* SiO2 in P6222, -0.75% uniaxial strain along [1-100]: r2SCAN average strain perpendicular to the loading direction 0.242 %
* Ag2GaVTe4 in I-4, +2% uniaxial strain along [001]: LDA average strain perpendicular to the loading direction -0.852 %
* ordered GaP$_{0.4}$As$_{0.6}$ in R3m, rhombohedral, uniaxially strained by +2.25% along [11$\bar{2}$0]: PBEsol average strain perpendicular to the loading direction -0.520 %
* ordered InTe$_{0.125}$S$_{0.375}$Se$_{0.5}$ in P3m1, trigonal, uniaxially strained by -1% along [1$\bar{1}$00]: r²SCAN+D3(BJ) average strain perpendicular to the loading direction 0.273 %
* ordered WS$_{1.5}$Te$_{0.5}$ in P3m1, trigonal, uniaxially strained by -0.5% along [1$\bar{1}$00]: rev-vdW-DF2 average strain perpendicular to the loading direction 0.089 %
* Ta$_{5}$NbN$_{6}$ in P$\bar{6}$, hexagonal, uniaxially strained by +1.2% along [11$\bar{2}$0]: PBEsol average strain perpendicular to the loading direction -0.297 %
* Ba2CeZrO6 in P4/mmm, +2.4% uniaxial strain along [110]: PBEsol average strain perpendicular to the loading direction -0.540 %
* rhombohedral BFO, uniaxially strained by -1% along [11$\bar{2}$0]: PBE (remark: not the ground state) average strain perpendicular to the loading direction 0.357 %
* Cr2CN in P-6m2, -3% uniaxial strain along [0001]: PBE average strain perpendicular to the loading direction 0.809 %
* ordered CuCoAs$_{0.5}$Sb$_{0.5}$ in P4mm, tetragonal, uniaxially strained by -0.75% along [110]: PBE average strain perpendicular to the loading direction 0.210 %
* LaH$_{2}$F in P6/mmm, hexagonal, uniaxially strained by -3% along [11$\bar{2}$0]: PBEsol average strain perpendicular to the loading direction 0.519 %
* FeZnTe$_{2}$ in P$\bar{4}$m2, tetragonal, uniaxially strained by +3.6% along [110]: rev-vdW-DF2 average strain perpendicular to the loading direction -1.181 %
* NaGa$_{4}$ in I4/mmm, tetragonal, uniaxially strained by +0.5% along [001]: PBEsol average strain perpendicular to the loading direction -0.116 %
* ordered Hf$_{0.75}$Zr$_{0.25}$C in R$\bar{3}$m, rhombohedral, uniaxially strained by -1.5% along [0001]: PBE average strain perpendicular to the loading direction 0.326 %
* selenium in P3$_{1}$21, trigonal, uniaxially strained by +2% along [11$\bar{2}$0]: PBE+D3(BJ) average strain perpendicular to the loading direction -0.468 %
* Li$_{2}$Zn$_{2}$AlSb in R3m, rhombohedral, uniaxially strained by +2% along [0001]: LDA average strain perpendicular to the loading direction -0.446 %
* W2Mn3Si in P63/mmc, -3.6% uniaxial strain along [0001]: PBEsol average strain perpendicular to the loading direction 1.009 %
* beta-silicon nitride, uniaxially strained by +1.2% along [1$\bar{1}$00]: PBEsol average strain perpendicular to the loading direction -0.328 %
* ordered In$_{0.5}$Ga$_{0.5}$N in R3m, rhombohedral, uniaxially strained by +0.5% along [0001]: PBEsol average strain perpendicular to the loading direction -0.120 %
* CuP$_{2}$BiSe$_{6}$ in P$\bar{3}$1c, trigonal, uniaxially strained by -1.5% along [11$\bar{2}$0]: PBE+D3(BJ) average strain perpendicular to the loading direction 0.554 %
* NaBaZrBiO$_{6}$ in P4/nmm, tetragonal, uniaxially strained by -0.5% along [110]: r2SCAN average strain perpendicular to the loading direction 0.096 %
* BiRuO3 in R3c, +1.5% uniaxial strain along [0001]: PBE average strain perpendicular to the loading direction -0.316 %
* indium monosulfide in I4/mcm, tetragonal, uniaxially strained by +1.5% along [110]: r2SCAN average strain perpendicular to the loading direction -0.397 %
* chromium mononitride in I4/mmm, tetragonal, uniaxially strained by -1% along [001]: PBEsol average strain perpendicular to the loading direction 0.136 %